Calculated properties

HSE06 + SOC gives hole carriers in MgS (R3m) a thermoelectric power at 300 K and a carrier density of 1e+18 cm⁻³ of 552 μV K⁻¹, a thermoelectric power at 300 K and a carrier density of 1e+19 cm⁻³ of 356 μV K⁻¹, a thermoelectric power at 300 K and a carrier density of 1e+20 cm⁻³ of 176 μV K⁻¹ and a thermoelectric power at 300 K and a carrier density of 1e+21 cm⁻³ of 100 μV K⁻¹.